Simulation summary

Calculations on an uncharged 180° domain wall in a CuInP2S6-type monolayer of CuAlP2Se6 (started between two rows of mobile ions, two walls per 2 cells) with r2SCAN+rVV10 (remark: not checked against measurements; the wall may be at a saddle, and functionals differ widely) yield a domain wall energy (negative if stripe domains are favored) of -12.13 meV/Å and a ratio of the peak polar displacement between domain walls to that of the monodomain layer of 1.08. With PBEsol, we obtain for an uncharged 180° domain wall in an SnS-type monolayer of Ge2STe (Ge and S above, Ge and Te below) (initial wall position between rows, 6-cell supercell containing two walls) (remark: not checked against measurements; the wall may be at a saddle, and functionals differ widely) a domain wall energy (negative if stripe domains are favored) of 49.08 meV/Å and a ratio of the peak polar displacement between domain walls to that of the monodomain layer of 0.87. With r2SCAN+rVV10, we obtain for a neutral 180° domain wall in SnS-type monolayer PbSnTe2 with Sn and Te on top and Pb and Te at the bottom (wall seeded at an upper-metal atomic row, 2 walls per 10 cells) (remark: not checked against measurements; the walls overlap; the wall may be at a saddle, and functionals differ widely) a domain wall energy (negative if stripe domains are favored) of 6.17 meV/Å and a ratio of the peak polar displacement between domain walls to that of the monodomain layer of 0.71. With r2SCAN+rVV10, we obtain for an uncharged 180° domain wall in a CuInP2S6-type monolayer of CuBiP2Se6 (started between two rows of mobile ions, two walls per 4 cells) (remark: not checked against measurements; the wall may be at a saddle, and functionals differ widely) a domain wall energy (negative if stripe domains are favored) of 0.50 meV/Å, a DW width, steepest-gradient estimate between rows of 6.0 angstrom and a ratio of the peak polar displacement between domain walls to that of the monodomain layer of 0.98.